{"formula": "surface step CH₃NC(CH₃)NCH₂* + O* → CH₃NC(CH₃)NCH* + OH* on the (111) face of nickel", "xc": "r²SCAN+rVV10//rev-vdW-DF2", "remark": "not checked against measurements", "reaction energy with each species adsorbed separately [eV]": 0.00}
{"formula": "low-density a-InGaZnO₄ containing one V_O, ρ = 4.75 g cm⁻³", "case": "sample #7, 168 atoms", "xc": "r²SCAN + transition-state theory", "remark": "a learned potential made the glass; not checked against measurements", "Arrhenius Ea of defect diffusivity D, charge +2, 100–400 °C [eV]": 1.44, "log₁₀(D₀ / cm² s⁻¹) for charge state +2, 100–400 °C": -2.8}
{"formula": "polar orthorhombic ZrO₂ (space group 29) with a cation-site Si fraction of 6.25%", "case": "(001)-oriented film at -1% biaxial strain, single Zr₃₀Si₂O₆₄ special quasirandom structure, lowest unconstrained polarization-switching path found for 32 formula units", "xc": "r²SCAN+rVV10", "remark": "not checked against measurements; the path passes a structure below both polar states", "activation barrier for ferroelectric switching [meV per formula unit]": 3.7}
{"formula": "SiO₂/Si₃N₄ (model 2)", "case": "model's 72 O atoms bonded to two Si in the amorphous SiO2 in a stack", "xc": "PBEsol on HSE06 geometries", "remark": "atoms' shifts narrowly missed their lab check; one small model of the interface", "mean initial-state O 1s BE shift vs. the mean line inside the a-SiO₂ [eV]": -0.03, "minimum initial-state O 1s core-level shift relative to the mean line inside the amorphous SiO₂ [eV]": -0.43, "O 1s ΔBE_max (initial state, vs. a-SiO₂ interior mean) [eV]": 0.44}
{"formula": "F–H bond scission of HF* to F* + H* over the Al termination of θ-CuAl₂(001)", "xc": "r²SCAN+rVV10//rev-vdW-DF2", "remark": "not checked against measurements", "reaction energy with each species adsorbed separately [eV]": -1.60}
{"formula": "β-Si₃N₄(0001) (NH₂: 6.0 nm⁻², NH: 6.0 nm⁻²)", "case": "etch step (*N)2(*NH)Si(OCH3) + HF(g) + H2O(g) → (*N)2SiF(OCH3)···*NH2 + H2O(g) (HF adding across the Si-N back bond (to *NH), with H2O as the proton's relay), computational cell spanning 1.50 nm² in the surface plane", "xc": "HSE06-D3(BJ)//r²SCAN+rVV10 with a CCSD(T) cluster correction", "remark": "not checked against measurements", "ΔE_ads of the co-adsorbed reactant pair (negative if favorable) [eV]": -1.14, "energy of reaction for infinitely separated reactants and products [eV]": 0.38, "relative energy of the adsorbed product state (separated reactants = 0) [eV]": -0.08, "desorption energy of the gas-phase product [eV]": 0.46}
{"formula": "CH₃CH* dissociation to CH₃C* + H* at the (111) surface of copper", "xc": "harmonic transition-state theory on optB88-vdW//rev-vdW-DF2", "remark": "the same calculation in rev-vdW-DF2 missed its lab check on barriers", "200 °C forward rate constant, log10(k/s⁻¹)": 5.5, "300 °C forward rate constant, log10(k/s⁻¹)": 6.8, "400 °C forward rate constant, log10(k/s⁻¹)": 7.7, "log10 of the reverse reaction rate per site in s⁻¹ at unit coverages and 300 °C": 7.8}
{"formula": "reaction PtSi(s) + Pt(CH3)2(cod)(g) → Pt2Si(s) + 11/2 C(s) + 9/2 CH4(g)", "case": "cod: 1,5-cyclooctadiene", "xc": "optB88-vdW//rev-vdW-DF2", "remark": "this method missed its lab check, putting depositions too far uphill", "reaction energy without zero-point or thermal corrections [eV]": -5.32, "ΔG_rxn (200 °C, each gas at 1 bar) [eV]": -7.75, "ΔG_rxn (300 °C, each gas at 1 bar) [eV]": -8.21, "ΔG_rxn (400 °C, each gas at 1 bar) [eV]": -8.64}
{"formula": "reaction of gaseous TaF₅ with 39/4 SiH₂Cl₂(g) to give solid TaSi₂, 5/4 SiF₄(g), 13/2 SiHCl₃(g) and 13/2 H₂(g)", "xc": "RPBE//rev-vdW-DF2", "remark": "this method missed its lab check, putting depositions too far uphill", "reaction energy without zero-point or thermal corrections [eV]": -1.91, "ΔG_rxn (200 °C, each gas at 1 bar) [eV]": -3.23, "ΔG_rxn (300 °C, each gas at 1 bar) [eV]": -3.45, "ΔG_rxn (400 °C, each gas at 1 bar) [eV]": -3.69}
{"formula": "a-In–Ga–Zn–O with cation ratio In:Ga:Zn = 4:1:1", "case": "O atom (bonded to 3 In and 1 Ga; 3.00 Å from the defect) at an O vacancy (charge 0; the missing O was bonded to 2 In and 2 Ga; nearest metals Ga at 1.5 Å, Ga at 1.7 Å, In at 2.3 Å, In at 2.4 Å and Ga at 3.4 Å)", "xc": "r2SCAN", "remark": "such values missed their lab check; a learned potential made the glass; the structure isn't a minimum in HSE06", "C_Q (e²qQ/h) of ¹⁷O [MHz]": 2.18, "electric field gradient asymmetry parameter": 0.44}
{"formula": "c-silicon", "case": "As interstitial, most favourable atomic arrangement for each defect charge", "xc": "HSE06", "CTL (+1/0) referenced to the valence band edge, cell volume changed hydrostatically by -1.5% [eV]": 0.348, "CTL (+1/0) referenced to the valence band edge, cell volume changed hydrostatically by +1.5% [eV]": 0.414, "charge transition level ε(+1/0) relative to the VBM at +2% biaxial strain in the (001) plane, most favorable defect orientation [eV]": 0.405, "CTL (+1/0) from the valence band edge at -1% strain, [110] uniaxial loading, most favourable orientation [eV]": 0.271, "CTL (+1/0) from the valence band edge at +1% strain, [110] uniaxial loading, most favourable orientation [eV]": 0.326}
{"formula": "monoclinic hafnium dioxide", "case": "Ti on the Hf site next to the F interstitial, most favourable atomic arrangement for each defect charge", "xc": "DD-r²SCAN", "remark": "not checked against measurements", "relaxation volume in charge state -1 with the Fermi level at the valence band maximum [Å3]": -1.7, "relaxation volume for q = -1, EF at the CBM [Å3]": -2.9, "strain derivative of the defect formation energy, dE_f/dε, for biaxial tension in the (001) plane, q = -1, EF at the VBM [meV/%]": 108, "strain derivative of the defect formation energy under uniaxial tension along [100], charge state -1, Fermi level at the VBM [meV/%]": 31}
{"formula": "clean Mo(110)", "case": "reaction AlMe2* → AlMe* + Me* (further dissociation; following AlMe3 → AlMe2* + Me*; the grafted Al is bonded to three Mo of the surface), cell cross-section 1.12 nm² parallel to the surface", "xc": "rev-vdW-DF2//r²SCAN+rVV10", "remark": "not checked against measurements", "activation barrier [eV]": 0.03, "reverse activation energy [eV]": 0.30}
{"formula": "cubic ruthenium aluminide (111)", "sg": "Pm3̄m, no. 221", "case": "15.5 Å slab model cleaved along a stepped path, 4.22 Å by 7.30 Å cell, Al atom 0.60 Å deeper than the atom nearest the vacuum", "xc": "r2SCAN", "remark": "r2SCAN probably overstates the clean faces' magnetism", "net Bader charge [e]": 1.50, "d_min(Al-Ru) [angstrom]": 2.488, "magnetic moment on the atom [Bohr magnetons]": 0.02}
{"formula": "the reaction SiCl2I* → SiClI* + Cl* on Si-terminated MnP-type RhSi(011) (axes b < a < c)", "xc": "harmonic transition-state theory on RPBE//rev-vdW-DF2", "remark": "the saddle has no imaginary mode on a rigid slab", "200 °C forward rate constant, log10(k/s⁻¹)": 11.8, "300 °C forward rate constant, log10(k/s⁻¹)": 11.9, "400 °C forward rate constant, log10(k/s⁻¹)": 12.0, "log10 of the reverse reaction rate per site in s⁻¹ at unit coverages and 300 °C": 5.2}
{"formula": "amorphous In-Ga-Zn oxide (In:Ga:Zn = 2:1:1)", "case": "Ga atom (bonded to 5 O at 1.86 to 2.08 Å), defect-free, quenched sample 1", "xc": "LAK on r²SCAN geometries", "remark": "such values missed their lab check; a learned potential made the glass", "⁷¹Ga C_Q [MHz]": 13.3}
{"formula": "pair of neutral Mo and Au atoms in vacuum", "case": "lowest electronic state found, head-on collision, vs. center-of-mass energy", "xc": "scalar-relativistic r²SCAN", "remark": "not checked against measurements", "distance of closest approach at 1000 eV [angstrom]": 0.733, "distance of closest approach at 3000 eV [angstrom]": 0.536}
{"formula": "a-In–Ga–Zn–O with cation ratio In:Ga:Zn = 1:2:1", "case": "O atom (neighbours Ga at 1.82 Å (which has 4 O), In at 2.09 Å (6 O), In at 2.18 Å (5 O); 2.33 Å from the defect) at interstitial H (charge -1; as H on metal; nearest metals Zn at 1.6 Å, In at 1.9 Å, Ga at 2.8 Å, In at 2.9 Å and In at 2.9 Å)", "xc": "r²SCAN ΔSCF", "remark": "not checked against measurements; a learned potential made the glass; usually not the lowest form at this charge; without the cell's charged background, about 0.2 eV higher per unit of positive charge", "oxygen 1s core-level binding energy minus its mean value in the film without defects [eV]": -0.57}
{"formula": "zinc-blende cadmium(II) sulfide", "sg": "F4̄3m, no. 216", "case": "Ta interstitial", "xc": "r2SCAN", "remark": "the spin is unsure; a lower state may be missing", "μ_Ta in the PAW sphere at defect charge state q = +1 [Bohr magnetons]": 1.20}
{"formula": "amorphous Al₂O₃ with 7.2 OH per 100 Å² of surface", "case": "reaction OH* + OctSH → C8H17S* + H2O (OctSH = 1-octanethiol), 10 Pa gas pressure, 2.22 nm² cell", "xc": "transition-state theory on optB88-vdW//r²SCAN+rVV10", "remark": "r2SCAN+rVV10 missed its lab check on sticking probabilities; a lower path may exist; one patch of a glass that a learned potential made; the slab has a lower form", "log10(net TOF / s⁻¹) at 150 °C, without competing reactions": -1.0, "log10(net TOF / s⁻¹) at 250 °C, without competing reactions": -0.4, "log10(net TOF / s⁻¹) at 350 °C, without competing reactions": -0.9, "log10(net TOF / s⁻¹) at 450 °C, without competing reactions": -1.2}
{"formula": "wurtzite aluminum nitride", "sg": "P6₃mc, no. 186", "case": "Au interstitial, lowest-energy state along the hop path", "xc": "PBEsol", "remark": "a rival form or path lies close; not checked against measurements", "min eig(Pij), elastic dipole tensor, q = -1, EF − E_VBM = 0 (positive for expansion) [eV]": 24.7, "intermediate principal value of the elastic dipole tensor (positive = expansive) for charge state -1, Fermi level at the VBM [eV]": 28.7, "elastic dipole tensor, max. principal value (q = -1, EF at VBM, > 0 for expansion) [eV]": 35.4}
{"formula": "otherwise H-covered 4H-SiC(0001) with bilayer steps", "case": "reaction H2(g) + Cl* → H* + HCl(g) (exchange with a surface group; the two bonds swap partners) at a surface C atom at a step's edge, a neighbouring C bears H, 2.62 nm² cell", "xc": "r²SCAN+rVV10", "remark": "other bonds change too", "bond distance of the new H-C bond in the product state [angstrom]": 1.10}
{"formula": "interstitial H at the Σ5 (310)[001] symmetric tilt grain boundary in fluorite CoSi2", "case": "areal solute density 1.12 atoms/nm²", "xc": "LAK + Landauer transport", "remark": "the same calculation in r2SCAN missed its lab check on pure metals' clean boundaries; a lower structure may exist; may not be converged", "segregation-induced change in GB specific resistance [fΩ m²]": 0.17, "resistance–area product (RA) [fΩ m²]": 2.64, "average reflection probability R [%]": 67.5, "Landauer conductance per unit cross-sectional area [×10¹⁵ S/m²]": 0.2558}
{"formula": "an isolated pair of neutral Xe and Ir atoms", "case": "lowest electronic state found, the interaction energy over the bare nuclei's repulsion", "xc": "scalar-relativistic r²SCAN", "remark": "not checked against measurements; lacks spin-orbit coupling, which matters here", "screening function Φ(R = 1.2 Å)": 0.00278, "screening function Φ(R = 1.3 Å)": 0.00195, "screening function Φ(R = 1.4 Å)": 0.00136, "screening function Φ(R = 1.5 Å)": 0.000940, "screening function Φ(R = 1.6 Å)": 0.000645, "screening function Φ(R = 1.8 Å)": 0.000292}
{"formula": "rutile stannic oxide", "sg": "P4₂/mnm, no. 136", "case": "Al interstitial", "xc": "r2SCAN", "nearest-neighbour Al–O distance, charge state +3 [angstrom]": 1.80}
{"formula": "gaseous AsHCl2", "case": "name: dichloroarsine", "xc": "PBE0-D3(BJ)//ωB97X-D3(BJ)", "ionisation energy (vertical) [eV]": 10.24}
{"formula": "Ru(112̄0) surface of hcp Ru with one chemisorbed Ti atom per cell", "case": "surface area per cell: 80 Å²", "xc": "r2SCAN", "remark": "not checked against measurements", "share of surface-reflected electrons that conserve k∥": 0.66, "R_inter (fraction of electrons reflected into another band)": 0.49}
{"formula": "SiH₂F* dissociation to SiHF* + H* at the (211) surface of iridium", "xc": "optB88-vdW//rev-vdW-DF2", "remark": "not checked against measurements; a pose with a barely broken bond is lower", "reaction energy with each species adsorbed separately [eV]": -1.31}
{"formula": "gas-phase abstraction Ru(dmbd)(CO)3 + H → Ru(CH3C(CH2)C(CH2)CH2)(CO)3 + H2", "case": "dmbd: 2,3-dimethylbutadiene", "xc": "ωB97M-V//ωB97X-D3(BJ)", "remark": "this method missed its lab check on activation energies", "doublet TS enthalpy relative to isolated reactants (T = 298 K) [kJ/mol]": 31.9}
{"formula": "antipolar orthorhombic Hf₀.₅Zr₀.₅O₂ (Pbca) with 12.5 cat.% Gd, 6.25 cat.% Ti and charge-compensating oxygen vacancies (3.12% of O sites)", "case": "cell and ions relaxed to zero stress, single Hf₁₃Zr₁₃Gd₄Ti₂O₆₂ SQS cell", "xc": "r2SCAN", "remark": "not checked against measurements", "smallest pseudocubic lattice constant [angstrom]": 5.074, "intermediate pseudocubic lattice parameter [angstrom]": 5.136, "longest pseudocubic lattice constant [angstrom]": 5.265}
{"formula": "a-Ga-Zn-O (cation ratio Ga:Zn = 1:2)", "case": "O atom (bonded to 1 Ga and 2 Zn; 3.91 Å from the defect) at an O vacancy holding two H (charge 0; as two H on metals; the missing O was bonded to 1 Ga and 3 Zn; nearest metals Zn at 1.6 Å, Ga at 1.9 Å, Zn at 1.9 Å, Zn at 3.0 Å and Zn at 3.2 Å)", "xc": "LAK on r²SCAN geometries", "remark": "such values missed their lab check; a learned potential made the glass", "C_Q (e²qQ/h) of ¹⁷O [MHz]": 4.08}
{"formula": "bare hexagonal La2O3(0001)", "case": "surface O atom (bonded to 4 La; 1.0 Å below the adsorbate-free surface's top heavy atom) beside the adsorbed product of the step SiMe3(NMe2) → SiMe3* + NMe2*, coverage 0.83 per nm²", "xc": "r²SCAN on r²SCAN+rVV10 geometries", "remark": "the product may have lower forms", "ground-state q_Bader(O) [e]": -1.34}